First-principles data

Calculations on monoclinic LiAgTa₂Te₆ (010) [C2/m, No. 12] (3.7 Å thick layer) with GGA-PBEsol yield a surface energy γ of 0.53 J m-2.
With PBE+D3(BJ), we obtain for beta-Si₃N₄ (0001) [P6₃/m, No. 176] (5.9 Å thick layer) an ionization potential (IP) of 6.15 eV.
Calculations on orthorhombic ordered CdSe₀.₅Te₀.₅ (100) [Pmn2₁, No. 31] (4.4 Å thick layer) with PBEsol+D3(BJ) yield a computed direct band gap of 2.449 eV.
With PBE+D3(BJ), we obtain for a gallium atom occupying a silicon lattice site (next to 4 C) in trigonal Si₂CGe [P3m1, No. 156] (Ga doping level: 25%) a near-Fermi-level density of states (DOS, window half-width ≈ 0.4 eV) of 0.134 states/eV per atom.
With GGA-PBE, we obtain for hexagonal MoN (10-10) [P6₃/mmc, No. 194] (7.4 Å thick layer) a mean distance to the closest neighbouring atom of 2.120 angstrom, a film thickness measured between the outermost atomic centers of 6.324 angstrom and a shortest interatomic distance d_min of 2.103 angstrom.
With PET-OMat-S (machine-learned potential), we obtain for cubic V₁₂FeCoNi₂ [Fm-3, No. 202] an incompressibility of 190 GPa.
Calculations on the (010) surface of YScInN3 [Imm2] (4.7 Å film) with GGA-PBEsol yield a computed direct band gap of 1.603 eV.
Calculations on the (0001) surface of InGaO3 [R-3] (4.7 Å film) with LDA (remark: doubtful: it includes the strain energy of another functional's geometry) yield a surface energy γ of 1.45 J m-2.